DFT results

When YPd<sub>6</sub>Sb<sub>4</sub> (P-6m2) is calculated with DFT-r2SCAN, the E<sub>form</sub> is -0.6 eV/atom.